First-principles data

crystal	symmetry	system	theory	remark	result
Co1 Ni1 Sn4	P4/mmm, #123	-	RPBE	-	density of states within about 0.2 eV of the Fermi energy 0.463 states/eV per atom; Hill shear modulus 43.57 GPa; modulus of elasticity (Hill average) 113.0 GPa; c11 148.1 GPa; c12 75.01 GPa; c13 55.14 GPa
Cr1 Mo2 N4 W1	P3m1, #156	-	MACE-MPA-0 (machine-learned potential)	-	incompressibility 409 GPa
K1 O3 Sb1	Pnma, #62	+2.4% (100) biaxial strain	HSE06@PBE	doubtful: a single step from semilocal orbitals may not be sound here	calculated E_gap 0.47 eV
Au5 Pt3	P4mm, #99	-	LDA	-	density of states within about 0.2 eV of the Fermi energy 0.655 states/eV per atom